Simulation summary

short-circuited Au(110)/Pca2_1-Hf0.5Zr0.5O2(001)/Au(110) heterostructure, tFE = 8 cation layers, ordered cations, fcc-Au strained to the FE lattice, abrupt monodomain model, P vs. cubic fluorite, layer 1 at the interface P points away from; r²SCAN+rVV10 (remark: not checked against measurements; the electrode is strained by up to 6.0%; an electrode reconstructed); mean net Bader charge on the cations of cation layer 7: 2.67 e; mean net Bader charge on the cations of cation layer 8: 2.55 e
wurtzite AlN(0001) film sandwiched between two Pt(111) electrodes under short-circuit boundary conditions, 8 cation planes thick, fcc Pt strained to fit the film, abrupt single-domain model, with 1/3 H added for each outermost cation at its top interface, polarized toward the top interface, planes counted from the interface that the polarization points away from; r²SCAN+rVV10 (remark: not checked against measurements; an electrode reconstructed); mean net Bader charge on the cations of cation layer 7: 2.39 e; mean net Bader charge on the cations of cation layer 8: 2.35 e
a shorted capacitor of tetragonal (P4mm) PbTiO3 (001) on SrO-ended SrRuO3(001) and under Al(001), 17 cation planes thick, ending in TiO2, cubic perovskite SrRuO3 and fcc Al strained to fit the film, abrupt single-domain model, polarized away from the top interface, planes counted from the interface that the polarization points away from; r²SCAN+rVV10 (remark: not checked against measurements; an electrode reconstructed); mean net Bader charge on the cations of cation layer 7: 2.28 e; mean net Bader charge on the cations of cation layer 8: 1.42 e; mean net Bader charge on the cations of cation layer 9: 2.28 e; mean net Bader charge on the cations of cation layer 10: 1.43 e; mean net Bader charge on the cations of cation layer 11: 2.28 e; mean net Bader charge on the cations of cation layer 12: 1.43 e
FE PbZr0.5Ti0.5O3 (tetragonal, P4mm, (001) orientation) contacted on both sides by VN(001) electrodes shorted together, 17 cation planes thick, ending in (Zr,Ti)O2, ordered alloy, rock-salt VN strained to fit the film, abrupt single-domain model, planes counted from the interface that the polarization points away from; r²SCAN+rVV10 (remark: not checked against measurements); mean net Bader charge on the cations of cation layer 7: 2.46 e; mean net Bader charge on the cations of cation layer 8: 1.40 e; mean net Bader charge on the cations of cation layer 9: 2.46 e; mean net Bader charge on the cations of cation layer 10: 1.40 e; mean net Bader charge on the cations of cation layer 11: 2.46 e; mean net Bader charge on the cations of cation layer 12: 1.40 e
a shorted capacitor of tetragonal (P4mm) PbTiO3 (001) between Pt(001) electrodes, 17 cation planes thick, ending in TiO2, fcc Pt strained to fit the film, abrupt single-domain model, with Al in place of all the outermost cations at its top interface, polarized toward the top interface, reached by spontaneous reversal from the opposite polarity, planes counted from the interface that the polarization points away from; r²SCAN+rVV10 (remark: not checked against measurements); mean net Bader charge on the cations of cation layer 7: 2.30 e; mean net Bader charge on the cations of cation layer 8: 1.43 e; mean net Bader charge on the cations of cation layer 9: 2.30 e; mean net Bader charge on the cations of cation layer 10: 1.43 e; mean net Bader charge on the cations of cation layer 11: 2.30 e; mean net Bader charge on the cations of cation layer 12: 1.43 e
a shorted capacitor of wurtzite Al0.67Sc0.33N (0001) between Pt(111) electrodes, 8 cation planes thick, ordered alloy with zigzag chains of the rarer cation, fcc Pt strained to fit the film, abrupt single-domain model, polarized from bottom to top, with one N vacancy in the layer of cation plane 3 from the bottom, one per 55 Å², neutral cell, planes counted from the interface that the polarization points away from; r²SCAN+rVV10 (remark: not checked against measurements); mean net Bader charge on the cations of cation layer 7: 2.23 e; mean net Bader charge on the cations of cation layer 8: 2.18 e